DFT results

| compound | method | energy relative to the initial configuration [eV] |
|---|---|---|
| Si: the Si(001) surface with 1 B and 2 Si added, structure bf8204 | PBEsol | -0.28 |